Computed values

a-InGaZnO4 cooled at a rate of 270 × 10¹² K/s, O atom (bonded to 2 In, 1 Ga and 1 Zn; 3.57 Å from the defect) at an O vacancy (charge +2; the missing O was bonded to 2 In and 1 Zn; nearest metals Zn at 2.0 Å, In at 2.5 Å, In at 2.6 Å, Zn at 2.8 Å and Zn at 3.0 Å); LAK on r2SCAN geometries (remark: such values missed their lab check; a learned potential made the glass; includes a lasting rearrangement of the glass); quadrupole coupling C_Q of ¹⁷O: 2.96 MHz